Task: estimate the SevenNet-0 (machine-learned potential) result for Co2Fe (C2/c) (+2.4% uniaxial strain along [010], other dimensions held) (remark: without LO-TO splitting).
Answer: maximum zone-center phonon frequency (no LO-TO splitting) 247 cm⁻¹

Q: What does r²SCAN give for tetragonal ScIrRhSi2 (#119) (remark: without LO-TO splitting)?
A: The maximum zone-center phonon frequency (no LO-TO splitting) is 532 cm⁻¹.